When cubic Ca2Si (+4.5% strain applied along the [001] axis) is calculated with WC, the volume is 30.7 Å³/atom.